loss of Br⁻ from BrCN on gas-phase electron attachment to leave neutral CN, parent molecule: cyanogen bromide / B2GP-PLYP-D3(BJ)//ωB97X-D3(BJ) (remark: not checked against measurements) / thermodynamic threshold (T = 0 K) 0.65 eV
underdense amorphous InGaZnO<sub>4</sub> of density 5.53 g/cm³, O atom (bonded to 1 In and 2 Ga; 2.45 Å from the defect) at an O vacancy (charge 0; the missing O was bonded to 2 Ga and 3 Zn; nearest metals Zn at 1.7 Å, Ga at 1.7 Å, Ga at 2.3 Å, Zn at 2.4 Å and Zn at 2.5 Å) / LAK on r2SCAN geometries (remark: such values missed their lab check; a learned potential made the glass) / ¹⁷O quadrupole coupling C_Q (eQV_zz/h) 4.80 MHz
aqueous conversion of [Zr(NO3)(OH)3(H2O)2] (distorted octahedral, singlet, ligand bound by 1 O) to [Zr(NO3)(OH)3(H2O)] (octahedral, singlet, ligand bound by 2 O), balanced by liquid water; ligand, in any protonation state: nitrate / LC-ωPBE-D3(BJ)/SMD//B3LYP-D4 with no outer waters (remark: not checked against measurements) / standard Gibbs energy difference (products − reactants) at 25 °C -1.3 kJ/mol
α-quartz SiO2 (P3221), interstitial vanadium (V, which isn't a vacancy), in the lowest form on its migration path / GGA-PBEsol (remark: the supercell may bias an open shell's anisotropy; not checked against measurements) / lowest diagonal component of the elastic dipole tensor in its principal axes, for charge state +2 and a Fermi level at the valence band edge (positive if it swells the crystal) -1.7 eV / middle principal elastic dipole moment at charge +2, Fermi level at VBM (sign convention: positive expands the crystal) -0.3 eV / highest principal component of the elastic dipole tensor, P<sub>max</sub> (charge state +2, Fermi level at the valence band maximum, positive for expansion of the host) 4.0 eV
a 5-atom Ir cluster on bare wurtzite ZnO(10-10), lowest form found, unreacted with the surface / r2SCAN+rVV10 (remark: this method missed its lab check; a larger cell may hold a lower, longer shape; rests on an intact structure that is metastable against reacting with the surface; the flat form isn't level) / cluster binding energy per atom vs. separated adatoms on the surface (positive = bound) 2.25 eV / binding energy of one atom to the rest of the adsorbed cluster, relative to an isolated adatom (positive if bound) 2.96 eV / excess energy per atom relative to the bulk metal 2.57 eV / binding energy per atom relative to free atoms (positive = bound) 5.01 eV / E<sub>frag</sub> (3 + 2 atoms, fragments adsorbed) 3.07 eV
gaseous C2F3⁻, singlet, anion of: trifluorovinyl radical / ωB97X-D3(BJ) / ZPE 0.417 eV / min. harmonic vib. freq. 241 cm-1 / highest harmonic frequency ω<sub>max</sub> 1675 cm-1
an adatom of Sb on free-standing monolayer 1T-ZrSe2 / r2SCAN+rVV10 (remark: not checked against measurements) / binding energy of the free neutral atom to the sheet (positive if bound) 0.88 eV
Σ31 (7-32)[11-2] symmetric tilt grain boundary in bcc Nb / GGA-PBEsol (remark: not checked against measurements) / separation energy 4.19 J/m²
beta-Si3N4 (P63/m), vacancy of N, charge -2, spin 1/2, on the N site with 3 Si at a mean 1.74 Å, about Cs symmetry / DD-PBE0 on HSE06 geometries / net unpaired spin on all nitrogen atoms combined 0.29 electrons / net unpaired spin on all silicon atoms combined 0.71 electrons
PtSi (Pnma), off-center F on Si's site / RPBE (remark: not checked against measurements; the crystal distorts easily, so it may depend on the cell; may depend on the cell's size) / formation energy relative to the most stable F site in the extreme Pt-rich limit, where a native defect has zero formation energy 0.00 eV / formation energy relative to the most stable F site in the extreme Si-rich limit, where a native defect has zero formation energy 1.10 eV / ΔE<sub>f</sub> relative to the most stable F site (midpoint chemical potentials) 0.52 eV
Al(C2H5)2Cl adsorbed on Al-terminated RuAl(100) / detailed balance with unit sticking on r2SCAN+rVV10//rev-vdW-DF2 (remark: the same calculation in rev-vdW-DF2 missed its lab check on binding energies) / log10(k<sub>d</sub>/s⁻¹) for desorption at 200 °C -3.0 / log10(k<sub>d</sub>/s⁻¹) for desorption at 300 °C 0.8 / log10(k<sub>d</sub>/s⁻¹) for desorption at 400 °C 3.4
a-In-Ga-O (cation ratio In:Ga = 1:5), O atom (bonded to 2 In and 2 Ga; 3.95 Å from the defect) at interstitial H (charge -1; as a hydroxyl; nearest metals Ga at 2.4 Å, Ga at 2.7 Å, In at 2.7 Å, Ga at 2.9 Å and Ga at 3.6 Å) / r²SCAN (remark: not checked against measurements; a learned potential made the glass; metals trap two of the electrons, and in HSE06 such forms are almost never as stable as charge +1; includes a lasting rearrangement of the glass; without the cell's charged background, about 0.2 eV higher per unit of positive charge; with the core hole its sign may differ) / O 1s BE shift (initial state only) vs. mean O BE of the defect-free film 0.34 eV / defect-induced initial-state shift in the O 1s binding energy of the same atom 0.16 eV